Simulation summary

transition-state theory on HSE06-D3(BJ)//r2SCAN+rVV10 predicts that the reaction MoO2Cl2 → MoO2Cl* + Cl* at a full inhibitor layer of butanethiol (bound by BuSH + OH* → C4H9S* + H2O; 3.8 per nm²) on monoclinic HfO2(-111) hydroxylated to 2.3 OH/nm² at terminal sites and 2.3 OH/nm² at bridging sites (surface cell area 1.31 nm², p = 10 Pa) (remark: not checked against measurements; from a constrained structure, not a true saddle; in the adsorbed product the ligand only bridges to the surface; the product can fall back, so it assumes a further step that takes 1 s; the top may be a constrained point on the way into the layer; the top of the way in, as none of the reaction's own was located; with estimated vibrations) has a log₁₀ of the net reaction rate per surface site (s⁻¹) at 250 °C, side reactions ignored of -0.7, a log₁₀ of the net reaction rate per surface site (s⁻¹) at 400 °C, side reactions ignored of -3.4 and a log₁₀ of the net reaction rate per surface site (s⁻¹) at 550 °C, side reactions ignored of -5.1. transition-state theory on rev-vdW-DF2//r2SCAN+rVV10 gives the reaction HfCl4 → HfCl3* + Cl* at a full inhibitor layer of butylsilane (bound by SiH3(nBu) → SiC4H11* + ½ H2; 6.1 per nm²) on bare (111) face of copper (surface cell area 1.48 nm², p = 10 Pa) (remark: not checked against measurements; a surface atom is drawn up, over an unknown barrier; from a constrained structure, not a true saddle; the final products' energy is unknown; with estimated vibrations) a log₁₀ of the net reaction rate per surface site (s⁻¹) at 150 °C, side reactions ignored of -55.3, a log₁₀ of the net reaction rate per surface site (s⁻¹) at 250 °C, side reactions ignored of -44.7 and a log₁₀ of the net reaction rate per surface site (s⁻¹) at 350 °C, side reactions ignored of -37.5. transition-state theory on rev-vdW-DF2//r2SCAN+rVV10 predicts that the reaction SiH3(NiPr2) → SiH2(NiPr2)* + H* (SiH3(NiPr2) = (diisopropylamino)silane) at a full inhibitor layer of aniline (bound by aniline → C6H6N* + ½ H2; 2.7 per nm²), less one molecule per cell, on bare W(110) (1.48 nm² cell, gas at 10 Pa) (remark: not checked against measurements; assumes that the H is carried off; with estimated vibrations) has a log₁₀ of the net reaction rate per surface site (s⁻¹) at 150 °C, side reactions ignored of 4.3, a log₁₀ of the net reaction rate per surface site (s⁻¹) at 250 °C, side reactions ignored of 4.3 and a log₁₀ of the net reaction rate per surface site (s⁻¹) at 350 °C, side reactions ignored of 4.3. transition-state theory on r2SCAN+rVV10 gives the reaction Ru(acac)3 → C15H20O6Ru* + H* (by C-H scission; Ru(acac)3 = tris(acetylacetonato)ruthenium) on bare Ru(0001) (1.57 nm² cell, gas at 10 Pa) (remark: this method missed its lab check on sticking probabilities; assumes that the H is carried off; crowded by its periodic images; the adsorbed molecule has a nearly broken bond) a log₁₀ of the net reaction rate per surface site (s⁻¹) at 150 °C, side reactions ignored of -1.3, a log₁₀ of the net reaction rate per surface site (s⁻¹) at 250 °C, side reactions ignored of 1.3, a log₁₀ of the net reaction rate per surface site (s⁻¹) at 350 °C, side reactions ignored of 3.0 and a log₁₀ of the net reaction rate per surface site (s⁻¹) at 450 °C, side reactions ignored of 3.8. transition-state theory on rev-vdW-DF2//r2SCAN+rVV10 gives the reaction C2H5* + H2 → C2H6 + H* at a full inhibitor layer of iodoethane (bound by EtI → C2H5* + I*; 1.7 per nm²) on TiN (100), bare (surface cell area 1.78 nm², p = 10 Pa) (remark: r2SCAN+rVV10 missed its lab check on layers' densities and losses; the loss may only thin the layer) a log₁₀ of the net reaction rate per surface site (s⁻¹) at 150 °C, side reactions ignored of -3.4, a log₁₀ of the net reaction rate per surface site (s⁻¹) at 250 °C, side reactions ignored of -2.4, a log₁₀ of the net reaction rate per surface site (s⁻¹) at 350 °C, side reactions ignored of -1.6 and a log₁₀ of the net reaction rate per surface site (s⁻¹) at 450 °C, side reactions ignored of -1.1. transition-state theory on HSE06-D3(BJ)//r2SCAN+rVV10 predicts that the reaction HfCl4 → HfCl4 (which only trades Cl with the surface, and is left with no bond to it) on β-Si3N4(0001) with 6.0 Cl and 6.0 NH per nm² (1.50 nm² cell, gas at 10 Pa) (remark: r2SCAN+rVV10 missed its lab check on sticking probabilities; a product has no bond to the surface, and might desorb; the product can fall back, so it assumes a further step that takes 1 s) has a log₁₀ of the net reaction rate per surface site (s⁻¹) at 150 °C, side reactions ignored of -16.1, a log₁₀ of the net reaction rate per surface site (s⁻¹) at 250 °C, side reactions ignored of -13.1, a log₁₀ of the net reaction rate per surface site (s⁻¹) at 350 °C, side reactions ignored of -11.1 and a log₁₀ of the net reaction rate per surface site (s⁻¹) at 450 °C, side reactions ignored of -9.9. transition-state theory on r2SCAN+rVV10 gives the reaction CoCp(CO)2 → Co(CO)2* + C5H5* (CoCp(CO)2 = dicarbonyl(cyclopentadienyl)cobalt) at a full inhibitor layer of butanethiol (bound by BuSH → C4H9S* + ½ H2; 6.1 per nm²) on bare (0001) face of cobalt (surface cell area 1.47 nm², p = 10 Pa) (remark: not checked against measurements; from a constrained structure, not a true saddle; the final products' energy is unknown; the inhibitors move aside, over an unknown barrier; the top may be a constrained point on the way into the layer; with estimated vibrations) a log₁₀ of the net reaction rate per surface site (s⁻¹) at 150 °C, side reactions ignored of -41.1, a log₁₀ of the net reaction rate per surface site (s⁻¹) at 250 °C, side reactions ignored of -33.5 and a log₁₀ of the net reaction rate per surface site (s⁻¹) at 350 °C, side reactions ignored of -28.3. transition-state theory on HSE06-D3(BJ)//r2SCAN+rVV10 gives the reaction SiMe2(NMe2)2 → SiMe2(NMe2)* + NMe2* (SiMe2(NMe2)2 = bis(dimethylamino)dimethylsilane) on wurtzite CoO(0001) with 5.7 bridging OH per nm² (a model of native cobalt oxide) (surface cell area 1.40 nm², p = 10 Pa) (remark: r2SCAN+rVV10 missed its lab check on sticking probabilities; includes a rearrangement of the surface; the product can fall back, so it assumes a further step that takes 1 s) a log₁₀ of the net reaction rate per surface site (s⁻¹) at 150 °C, side reactions ignored of -1.9, a log₁₀ of the net reaction rate per surface site (s⁻¹) at 250 °C, side reactions ignored of -3.5, a log₁₀ of the net reaction rate per surface site (s⁻¹) at 350 °C, side reactions ignored of -5.2 and a log₁₀ of the net reaction rate per surface site (s⁻¹) at 450 °C, side reactions ignored of -6.5. transition-state theory on rev-vdW-DF2//r2SCAN+rVV10 gives the reaction RuCpEt(CO)2 → Ru(C5H5)(CO)2* + Et* (RuCpEt(CO)2 = dicarbonyl(cyclopentadienyl)(ethyl)ruthenium) on bare c-TaN(100) (distorted) (surface cell area 1.54 nm², p = 10 Pa) (remark: this method missed its lab check on sticking probabilities; a structure isn't fully relaxed; its electronic state is in doubt; the ideal slab's distortion is peculiar to this cell) a log₁₀ of the net reaction rate per surface site (s⁻¹) at 150 °C, side reactions ignored of 4.2, a log₁₀ of the net reaction rate per surface site (s⁻¹) at 250 °C, side reactions ignored of 4.2, a log₁₀ of the net reaction rate per surface site (s⁻¹) at 350 °C, side reactions ignored of 4.1 and a log₁₀ of the net reaction rate per surface site (s⁻¹) at 450 °C, side reactions ignored of 4.1. transition-state theory on rev-vdW-DF2//r2SCAN+rVV10 gives the reaction C4H11O3Si* + H2 → Si(nBu)(OH)3 + H* at a full inhibitor layer of butyltrihydroxysilane (bound by Si(nBu)(OH)3 → SiC4H11O3* + H*; 2.8 per nm²) on methylated a-SiO2 representing SiOCH, with surface densities of 2.8 nm⁻² for Si-CH3 and 1.4 nm⁻² for OH (surface cell area 1.45 nm², p = 10 Pa) (remark: r2SCAN+rVV10 missed its lab check on layers' densities and losses; one patch of a glass that a learned potential made; the slab may have a lower form) a log₁₀ of the net reaction rate per surface site (s⁻¹) at 150 °C, side reactions ignored of -27.7, a log₁₀ of the net reaction rate per surface site (s⁻¹) at 250 °C, side reactions ignored of -21.9, a log₁₀ of the net reaction rate per surface site (s⁻¹) at 350 °C, side reactions ignored of -18.0 and a log₁₀ of the net reaction rate per surface site (s⁻¹) at 450 °C, side reactions ignored of -15.1. transition-state theory on r2SCAN+rVV10 gives the reaction Ru(C5H5)* + H2 → RuH(C5H5)* + H* (with that H on an atom that held the fragment) on amorphous Al2O3 (7.2 OH nm⁻²) after the ligand exchange O-H* + RuCp2 → O-Ru(C5H5)* + CpH (surface cell area 1.11 nm², p = 10 Pa) (remark: not checked against measurements; a bond of the adsorbed molecule is much longer than in the gas; one patch of a glass that a learned potential made; the product can fall back, so it assumes a further step that takes 1 s; the slab has a lower form) a log₁₀ of the net reaction rate per surface site (s⁻¹) at 150 °C, side reactions ignored of -14.1, a log₁₀ of the net reaction rate per surface site (s⁻¹) at 250 °C, side reactions ignored of -13.4, a log₁₀ of the net reaction rate per surface site (s⁻¹) at 350 °C, side reactions ignored of -13.0 and a log₁₀ of the net reaction rate per surface site (s⁻¹) at 450 °C, side reactions ignored of -12.7. transition-state theory on rev-vdW-DF2//r2SCAN+rVV10 gives the reaction O-H* + MoF6 → O-MoF5* + HF on hydroxylated rutile SnO2(110), with 4.7 terminal OH and 4.7 bridging OH per nm² (1.29 nm² cell, gas at 10 Pa) (remark: this method missed its lab check on sticking probabilities; a lower path may exist; a proton moves first, over the path's highest saddle; includes a surface proton's move; other bonds change too; sensitive to the slab's thickness) a log₁₀ of the net reaction rate per surface site (s⁻¹) at 150 °C, side reactions ignored of 0.7, a log₁₀ of the net reaction rate per surface site (s⁻¹) at 250 °C, side reactions ignored of 0.4, a log₁₀ of the net reaction rate per surface site (s⁻¹) at 350 °C, side reactions ignored of 0.2 and a log₁₀ of the net reaction rate per surface site (s⁻¹) at 450 °C, side reactions ignored of 0.1. transition-state theory on r2SCAN+rVV10 gives the reaction [C5H5N]* + Ru(tmm)(CO)3 → [C5H5N]Ru(tmm)(CO)2* + CO (Ru(tmm)(CO)3 = tricarbonyl(trimethylenemethane)ruthenium) at a full inhibitor layer of pyridine (bound by pyridine → C5H4N* + H*; 2.0 per nm²) on amorphous MoO3 with 4.1 × 10¹⁴ OH/cm² (model of Mo native oxide) (surface cell area 1.46 nm², p = 10 Pa) (remark: not checked against measurements; a structure isn't fully relaxed; from a constrained structure, not a true saddle; one patch of a glass that a learned potential made; with estimated vibrations) a log₁₀ of the net reaction rate per surface site (s⁻¹) at 150 °C, side reactions ignored of -18.9, a log₁₀ of the net reaction rate per surface site (s⁻¹) at 250 °C, side reactions ignored of -15.4 and a log₁₀ of the net reaction rate per surface site (s⁻¹) at 350 °C, side reactions ignored of -13.0. transition-state theory on rev-vdW-DF2//r2SCAN+rVV10 gives the reaction [C4H9S]* + Ru(EtCp)2 → EtCp* + [C4H9S]Ru(EtCp) (Ru(EtCp)2 = bis(ethylcyclopentadienyl)ruthenium) at a full inhibitor layer of butanethiol (bound by BuSH + OH* → C4H9S* + H2O; 3.8 per nm²) on OH-terminated disordered RuO2 layer on Ru(0001) at 3.8 OH/nm², modelling native ruthenium oxide (surface cell area 1.57 nm², p = 10 Pa) (remark: not checked against measurements; its electronic state is in doubt; no saddle was found; one patch of a glass that a learned potential made; the products lie above the transition state; with estimated vibrations) a log₁₀ of the net reaction rate per surface site (s⁻¹) at 150 °C, side reactions ignored of -34.8, a log₁₀ of the net reaction rate per surface site (s⁻¹) at 250 °C, side reactions ignored of -27.3 and a log₁₀ of the net reaction rate per surface site (s⁻¹) at 350 °C, side reactions ignored of -22.2. transition-state theory on optB88-vdW//r2SCAN+rVV10 gives the reaction MoF5* + H2 → MoHF4* + HF on amorphous WO3 with 4.1 OH per nm² (a model of tungsten's native oxide), carrying the product of MoF6 → MoF5* + F* (1.46 nm² cell, gas at 10 Pa) (remark: not checked against measurements; a higher saddle may lie on the way; an unconfirmed saddle; one patch of a glass that a learned potential made; the precursor's own reaction is doubtful) a log₁₀ of the net reaction rate per surface site (s⁻¹) at 150 °C, side reactions ignored of -17.5, a log₁₀ of the net reaction rate per surface site (s⁻¹) at 250 °C, side reactions ignored of -13.7, a log₁₀ of the net reaction rate per surface site (s⁻¹) at 350 °C, side reactions ignored of -11.1 and a log₁₀ of the net reaction rate per surface site (s⁻¹) at 450 °C, side reactions ignored of -9.3. transition-state theory on optB88-vdW//r2SCAN+rVV10 predicts that the reaction Al(iBu)3 → Al(iBu)2* + iBu* (Al(iBu)3 = triisobutylaluminium) at a full inhibitor layer of aniline (bound by aniline → C6H6N* + ½ H2; 2.6 per nm²) on bare (110) face of molybdenum (surface cell area 1.54 nm², p = 10 Pa) (remark: not checked against measurements; from a constrained structure, not a true saddle; the final products' energy is unknown; with estimated vibrations) has a log₁₀ of the net reaction rate per surface site (s⁻¹) at 150 °C, side reactions ignored of -35.8, a log₁₀ of the net reaction rate per surface site (s⁻¹) at 250 °C, side reactions ignored of -29.6 and a log₁₀ of the net reaction rate per surface site (s⁻¹) at 350 °C, side reactions ignored of -25.4. transition-state theory on HSE06-D3(BJ)//r2SCAN+rVV10 predicts that the reaction Si-H* + B2H6 → Si-B2H5* + H2 on Si0.5Ge0.5(100)-2×1 surface with one hydrogen atom bonded to each end of every dimer (surface cell area 1.22 nm², p = 10 Pa) (remark: r2SCAN+rVV10 missed its lab check on sticking probabilities; an approximate top, which may be no true saddle; one random arrangement of the alloy; with estimated vibrations) has a log₁₀ of the net reaction rate per surface site (s⁻¹) at 150 °C, side reactions ignored of -14.1, a log₁₀ of the net reaction rate per surface site (s⁻¹) at 250 °C, side reactions ignored of -11.0, a log₁₀ of the net reaction rate per surface site (s⁻¹) at 350 °C, side reactions ignored of -8.8 and a log₁₀ of the net reaction rate per surface site (s⁻¹) at 450 °C, side reactions ignored of -7.3. transition-state theory on rev-vdW-DF2//r2SCAN+rVV10 gives the reaction MoO2Br* + H2 → MoHO2* + HBr on hydroxylated monoclinic ZrO2(-111), with 4.5 bridging OH per nm², carrying the product of O-H* + MoO2Br2 → O-MoO2Br* + HBr (1.33 nm² cell, gas at 10 Pa) (remark: not checked against measurements; the adsorbed and transition states count from slightly different forms of the surface; the reference surface relaxed to a lower form) a log₁₀ of the net reaction rate per surface site (s⁻¹) at 150 °C, side reactions ignored of -15.6, a log₁₀ of the net reaction rate per surface site (s⁻¹) at 250 °C, side reactions ignored of -12.1, a log₁₀ of the net reaction rate per surface site (s⁻¹) at 350 °C, side reactions ignored of -9.8 and a log₁₀ of the net reaction rate per surface site (s⁻¹) at 450 °C, side reactions ignored of -8.1. transition-state theory on optB88-vdW//r2SCAN+rVV10 predicts that the reaction Ge-H* + HfCl4 → Ge-Cl* + HfHCl3 on germanium (100) surface, 2×1 dimer reconstruction, with one hydrogen atom on each dimer atom (surface cell area 1.28 nm², p = 10 Pa) (remark: r2SCAN+rVV10 missed its lab check on sticking probabilities) has a log₁₀ of the net reaction rate per surface site (s⁻¹) at 150 °C, side reactions ignored of -8.9, a log₁₀ of the net reaction rate per surface site (s⁻¹) at 250 °C, side reactions ignored of -6.3, a log₁₀ of the net reaction rate per surface site (s⁻¹) at 350 °C, side reactions ignored of -4.8 and a log₁₀ of the net reaction rate per surface site (s⁻¹) at 450 °C, side reactions ignored of -4.0. transition-state theory on ωB97M-V//r2SCAN+rVV10 predicts that the reaction Si-H* + Hf(MeCp)2Me(OMe) → Si-Hf(MeCp)2Me* + MeOH (Hf(MeCp)2Me(OMe) = methoxo(methyl)bis(methylcyclopentadienyl)hafnium) on (110) face of silicon in which every outermost atom carries one hydrogen atom (surface cell area 1.25 nm², p = 10 Pa) (remark: r2SCAN+rVV10 missed its lab check on sticking probabilities; a lower path may exist; the saddle may be that of another motion; with estimated vibrations) has a log₁₀ of the net reaction rate per surface site (s⁻¹) at 150 °C, side reactions ignored of -21.9, a log₁₀ of the net reaction rate per surface site (s⁻¹) at 250 °C, side reactions ignored of -18.2, a log₁₀ of the net reaction rate per surface site (s⁻¹) at 350 °C, side reactions ignored of -15.6 and a log₁₀ of the net reaction rate per surface site (s⁻¹) at 450 °C, side reactions ignored of -13.8. transition-state theory on optB88-vdW//r2SCAN+rVV10 predicts that the reaction [C4H9S]* + Hf(NMe2)4 → NMe2* + [C4H9S]Hf(NMe2)3 (Hf(NMe2)4 = tetrakis(dimethylamido)hafnium) at a full inhibitor layer of butanethiol (bound by BuSH + OH* → C4H9S* + H2O; 5.8 per nm²), less one molecule per cell, on hydroxylated hexagonal La2O3(0001), with 10.0 OH per nm² (1.20 nm² cell, gas at 10 Pa) (remark: not checked against measurements; from a constrained structure, not a true saddle; other bonds change too; the final products' energy is unknown; the slab has a lower form; the surface has many forms, and lower ones may exist; with estimated vibrations) has a log₁₀ of the net reaction rate per surface site (s⁻¹) at 150 °C, side reactions ignored of -48.9, a log₁₀ of the net reaction rate per surface site (s⁻¹) at 250 °C, side reactions ignored of -41.1 and a log₁₀ of the net reaction rate per surface site (s⁻¹) at 350 °C, side reactions ignored of -35.8. transition-state theory on ωB97M-V//r2SCAN+rVV10 predicts that the reaction O-H* + Mo(MeCp)(CO)2(NO) → O-Mo(CO)2(NO)* + MeCpH (Mo(MeCp)(CO)2(NO) = dicarbonyl(methylcyclopentadienyl)(nitrosyl)molybdenum) on amorphous Ta2O5 with 4.7 OH per nm² (1.27 nm² cell, gas at 10 Pa) (remark: r2SCAN+rVV10 missed its lab check on sticking probabilities; an upper limit; one patch of a glass that a learned potential made; the slab has a lower form) has a log₁₀ of the net reaction rate per surface site (s⁻¹) at 150 °C, side reactions ignored of -5.7, a log₁₀ of the net reaction rate per surface site (s⁻¹) at 250 °C, side reactions ignored of -3.6, a log₁₀ of the net reaction rate per surface site (s⁻¹) at 350 °C, side reactions ignored of -3.3 and a log₁₀ of the net reaction rate per surface site (s⁻¹) at 450 °C, side reactions ignored of -3.1.